Relaxed structures from a DFT study of the reaction Si2Cl6* → SiCl2SiCl3* + Cl* on Si-terminated tetragonal MoSi2(112) precovered with 12.1 F per nm²

They can include metastable forms and reference structures, such as a clean host or a free molecule. Learned potentials proposed many of the starting structures, and made any amorphous part.

A slab (F15Mo24Si60), relaxed in rev-vdW-DF2 with the first 48 atoms held:
99
Lattice="12.8556 0 0 -3.222 9.6417 0 0 0 27.5" pbc="T T F"
Si 3.178 3.18 6
Si 9.606 3.18 6
Si -0.039 6.394 6
Si 6.389 6.394 6
Si 3.172 9.608 6
Si 9.6 9.608 6
Si 5.609 2.397 6.673
Si 12.036 2.397 6.673
Si 2.392 5.611 6.673
Si 8.82 5.611 6.673
Si -0.825 8.825 6.673
Si 5.603 8.825 6.673
Mo 1.581 1.583 7.321
Mo 8.009 1.583 7.321
Mo 4.793 4.797 7.321
Mo 11.22 4.797 7.321
Mo 1.576 8.011 7.321
Mo 8.004 8.011 7.321
Si 3.982 0.769 7.968
Si 10.41 0.769 7.968
Si 0.765 3.983 7.968
Si 7.193 3.983 7.968
Si 3.977 7.197 7.968
Si 10.404 7.197 7.968
Si 3.196 3.199 8.641
Si 9.624 3.199 8.641
Si -0.02 6.413 8.641
Si 6.407 6.413 8.641
Si 3.191 9.627 8.641
Si 9.619 9.627 8.641
Mo 5.597 2.385 9.289
Mo 12.024 2.385 9.289
Mo 2.38 5.599 9.289
Mo 8.808 5.599 9.289
Mo -0.836 8.813 9.289
Mo 5.591 8.813 9.289
Si 1.57 1.571 9.937
Si 7.997 1.571 9.937
Si 4.781 4.785 9.937
Si 11.209 4.785 9.937
Si 1.564 7.999 9.937
Si 7.992 7.999 9.937
Si 4 0.787 10.609
Si 10.428 0.787 10.609
Si 0.784 4.001 10.609
Si 7.212 4.001 10.609
Si 3.995 7.215 10.609
Si 10.423 7.215 10.609
Mo 3.187 3.179 11.249
Mo 9.6 3.185 11.236
Mo -0.038 6.397 11.225
Mo 6.394 6.383 11.235
Mo 9.605 9.627 11.218
Mo 3.187 9.613 11.305
Si 5.566 2.364 11.9
Si 11.959 2.429 11.897
Si 2.394 5.561 11.851
Si 5.62 8.741 12.017
Si -0.833 8.816 11.953
Si 8.786 5.587 12.055
Si 8.036 1.584 12.453
Si 4.792 4.793 12.462
Si 11.234 4.839 12.545
Si 8.056 8.063 12.495
Si 1.551 1.563 12.644
Si 1.503 7.954 12.634
Mo 0.764 4.005 13.122
Mo 4.04 0.82 13.201
Mo 10.431 0.834 13.153
Mo 4.006 7.167 13.234
Mo -2.391 7.302 13.205
Mo 7.197 3.976 13.264
Si -0.134 6.334 13.804
Si 9.58 9.599 13.756
Si 3.001 9.393 13.874
Si 2.825 2.944 14.174
Si 2.169 5.81 14.289
Si 9.061 2.539 14.389
Si -0.542 2.238 14.472
Si 5.551 2.499 14.508
Si 5.699 5.563 14.544
F 9.202 6.552 15.021
F 6.385 9.392 15.05
Si 8.564 5.005 15.087
Si 5.299 8.132 15.13
F -0.125 9.497 15.122
F 7.009 0.483 15.157
F 10.103 4.322 15.252
Si -1.324 8.349 15.344
F 6.632 7.021 15.43
F 2.65 2.761 15.781
F 8.862 2.18 15.951
F 5.062 5.127 15.966
F -0.651 2.277 16.076
F 5.458 2.41 16.105
F -0.592 7.347 16.382
F -2.319 9.104 16.364
F 8.058 4.991 16.597
F 4.786 8.203 16.631
